First-principles data

β-Si3N4, complex formed by a Si antisite on the N site and an O interstitial (Si(N)–O(i)); HSE06 (remark: Si_N–O_i can rearrange into a lower defect); net spin moment (charge -1) 0 μB; net spin moment (charge -3) 0 μB
monoclinic ZrO2 [P2_1/c], complex formed by O-site Cl and O-site N (Cl(O)–N(O)); HSE06 (remark: Cl_O–N_O(+5) may not be converged); net spin moment (charge +5) 1 μB
cubic CdTe, complex formed by Te-site As and a Cd vacancy (As(Te)–V(Cd)); HSE06 (remark: As_Te–v_Cd can rearrange into a lower defect); net spin moment (charge -2) 1 μB
InGaZnO4 [P2/m], complex formed by Zn-site Li and Zn-site Li (Li(Zn)–Li(Zn)), chemically ordered alloy; HSE06 (remark: the host may rearrange around Li_Zn–Li_Zn(0)); net spin moment (charge 0) 0 μB